First-principles data

compound & symmetry & functional & volume [Å³/atom] \\
\hline
CuCd2GaTe4 & Pmn21 & DFT-PBEsol & 30 \\